Simulation summary

Compound  Symmetry  Functional  Distance to the next valence band [eV]
Sr2AuO2Cl  R-3m, no. 166  r²SCAN  0.04